Calculated properties

Task: estimate the r²SCAN result for the Pt3Sn/ZnO(000-1) metal-semiconductor junction.
Answer: interfacial energy per unit area (γ_int) 1.08 J m-2

Q: What does r²SCAN give for H as an interstitial at the interface of Si0.5Ge0.5 on Si(110) (1.19×10¹⁴ per cm²) (remark: the alloy is an ordered stand-in)?
A: The E(impurity at interface) − E(impurity in bulk Si) is 0.01 eV, the E_seg (relative to bulk Si0.5Ge0.5) is -0.03 eV and the partition energy in Si0.5Ge0.5 relative to Si is 0.04 eV.

Q: What does r²SCAN+rVV10 give for I4/mmm Ba4As2O(001) on C2/c BiVO4(010)?
A: The work of separation W_sep is 1.02 J m-2, the shortest distance across the interface is 2.59 angstrom and the interfacial dipole is -2.12 eV.

Q: What does r²SCAN+rVV10 with HSE06 band edges give for CdSnP2(100)/CdSnAs2(100), lattice match 2 (remark: not checked against measurements)?
A: The barrier height for holes going from CdSnP2 to CdSnAs2 is -0.44 eV and the barrier height for electrons going from CdSnAs2 to CdSnP2 is 0.57 eV.

Q: What does r²SCAN+rVV10 give for a Rh(110)/InSb(110) stack (remark: this method failed a lab check: work of separation)?
A: The work of separation W_sep is 3.09 J m-2.

Task: estimate the HSE06 result for F as an interstitial at the interface of NiSi(001) on Si(001) (1.12×10¹⁴ per cm²) (remark: another sort of site lies lower; a nearly equal site gives another shift; an idealized interface; the same calculation in r2SCAN failed its lab check).
Answer: change in the conduction-band Schottky barrier with dopant segregation (doped − undoped) 0.02 eV

Task: estimate the r²SCAN+rVV10 result for a NdS(100)/NiAl(110) stack.
Answer: work of separation W_sep 1.75 J m-2, shortest distance across the interface 2.76 angstrom and work function difference (NdS minus NiAl) -2.47 eV

Q: What does r²SCAN+rVV10 with HSE06 band edges give for hexagonal C(0001) on cubic LaAlO3(110) (remark: this method failed a lab check: a barrier's change between two metals on one substrate)?
A: The n-type SBH is 2.13 eV and the p-type SBH is 2.74 eV.

Q: What does r²SCAN+rVV10 give for a Ni2In3(0001)/Sb2S3(100) stack (remark: this method failed a lab check: work of separation)?
A: The work of separation W_sep is 0.95 J m-2.

Q: What does r²SCAN+rVV10 give for a ZrSe2(0001)/MgAl2Se4(0001) stack?
A: The work of separation W_sep is 0.27 J m-2, the shortest distance across the interface is 3.87 angstrom and the interfacial dipole is 0.20 eV.

Q: What does r²SCAN+rVV10 with HSE06 band edges give for CuBSe2(110)/Ba3W2O9(01-12)?
A: The barrier height for holes going from CuBSe2 to Ba3W2O9 is 3.71 eV and the barrier height for electrons going from Ba3W2O9 to CuBSe2 is 1.13 eV.

Q: What does r²SCAN+rVV10 give for a Pt2Si(112)/CaHBr(001) stack (remark: this method failed a lab check: work of separation)?
A: The work of separation W_sep is 0.31 J m-2.